Computed values

| crystal | space group | system | functional | remark | result |
|---|---|---|---|---|---|
| Sc3Se2S | Immm, orthorhombic | (001) face, 22.8 Å thin film | DFT-LDA | - | electronic density of states near the Fermi level (within about 0.2 eV) 0.526 states/eV per atom |
| AgInSe2 (silver indium selenide) | R-3m, rhombohedral | - | OFR2 | - | electronic density of states near the Fermi level (within about 0.2 eV) 0.289 states/eV per atom; average electron speed at the Fermi level 3.728 10⁵ m/s |
| SrZn2AlSi (strontium zinc aluminum silicide) | I4mm, tetragonal | - | r²SCAN+D3(BJ) | - | electronic density of states near the Fermi level (within about 0.2 eV) 0.216 states/eV per atom |
| Sn5Se5S | C2/m, monoclinic | (100) face, 12.2 Å thin film | r²SCAN+SOC | - | electronic density of states near the Fermi level (within about 0.2 eV) 0.497 states/eV per atom |
| ScTiIr | P-62m | - | r²SCAN+SOC | - | electronic density of states near the Fermi level (within about 0.2 eV) 1.021 states/eV per atom |
| intermetallic AuCu2In4 | C2/m, monoclinic | (100) face, 7.1 Å thin film | mBEEF | - | electronic density of states near the Fermi level (within about 0.2 eV) 0.318 states/eV per atom |
| ReMo2S4Se2 | Cm, monoclinic | two-dimensional structure, 2 ML | MS0 | - | electronic density of states near the Fermi level (within about 0.2 eV) 0.543 states/eV per atom |
| MgRuCoSi | F-43m | - | BEEF-vdW | - | electronic density of states near the Fermi level (within about 0.2 eV) 0.497 states/eV per atom; average electron speed at the Fermi level 4.791 10⁵ m/s |
| TiCo2P2 (titanium cobalt phosphide) | P-3m1, trigonal | - | BEEF-vdW | - | electronic density of states near the Fermi level (within about 0.2 eV) 0.749 states/eV per atom |
| Co2BiO6 | P-31m | (11-20) surface, 9.7 Å film | GGA-PBEsol | - | electronic density of states near the Fermi level (within about 0.2 eV) 0.657 states/eV per atom; electron spin polarization in an energy window around EF -42.32 %; highest spin magnetic moment among all atomic sites 1.022 Bohr magnetons |
| intermetallic Rh5Al | - | film, in (101) orientation,, parent-cubic {331} orientation, with a thickness of about 11 Å | HSEsol | - | electronic density of states near the Fermi level (within about 0.2 eV) 0.756 states/eV per atom |
| CuInSn2 | P4/mmm | - | r²SCAN+SOC | - | electronic density of states near the Fermi level (within about 0.2 eV) 0.413 states/eV per atom |
| Zr4NS | - | film, in (110) orientation,, ~8 Å thick ({100} of the parent tetragonal lattice), outermost S replaced by O | HSE | - | electronic density of states near the Fermi level (within about 0.2 eV) 0.582 states/eV per atom |
| intermetallic TiNbMnRu | P4mm, tetragonal | (110) face, 10.7 Å thin film | GGA-PBEsol | - | electronic density of states near the Fermi level (within about 0.2 eV) 0.768 states/eV per atom |
| intermetallic HfCu2In | - | film, in (110) orientation,, ca. 9 Å thick, outermost copper exchanged for nickel | HISS | - | electronic density of states near the Fermi level (within about 0.2 eV) 0.455 states/eV per atom |
| intermetallic Sr3Cu4Al2 | C2/m, monoclinic | (110) face, 16.0 Å thin film | optB88-vdW | - | electronic density of states near the Fermi level (within about 0.2 eV) 0.639 states/eV per atom |
| intermetallic Ti3Ru4Al | - | film, in (100) orientation,, ~9 Å thick ({110} of the parent cubic lattice), outermost Al replaced by Ir | r²SCAN | - | electronic density of states near the Fermi level (within about 0.2 eV) 0.811 states/eV per atom |
| intermetallic Ba2Rh | P-3m1, trigonal | (11-20) face, 4.4 Å thin film | BEEF-vdW | - | electronic density of states near the Fermi level (within about 0.2 eV) 1.087 states/eV per atom |
| MgHf2Pt4Zn | R-3m | (10-10) surface, 5.2 Å film | GGA-PBEsol | doubtful | electronic density of states near the Fermi level (within about 0.2 eV) 0.455 states/eV per atom |
| intermetallic MgScZn3 | Cmcm, orthorhombic | (001) face, 8.7 Å thin film | r²SCAN | - | electronic density of states near the Fermi level (within about 0.2 eV) 0.705 states/eV per atom |
| intermetallic Nb5Al | Cmmm, orthorhombic | (010) face, 20.4 Å thin film | r²SCAN+SOC | - | electronic density of states near the Fermi level (within about 0.2 eV) 0.957 states/eV per atom |
| LiUN2 (lithium uranium nitride) | I4_1/amd, tetragonal | (001) face, 11.0 Å thin film | TASK | - | electronic density of states near the Fermi level (within about 0.2 eV) 0.416 states/eV per atom; electron spin polarization in an energy window around EF 100 %; highest spin magnetic moment among all atomic sites 1.216 Bohr magnetons |
| intermetallic BaIr2PdGa4 | R-3m, rhombohedral | (11-20) face, 4.3 Å thin film | BEEF-vdW | - | electronic density of states near the Fermi level (within about 0.2 eV) 0.662 states/eV per atom |
| intermetallic Cu2Sn3 | - | film, in (0001) orientation,, ca. 13 Å thick, outermost tin exchanged for indium | HSE | doubtful | electronic density of states near the Fermi level (within about 0.2 eV) 0.354 states/eV per atom |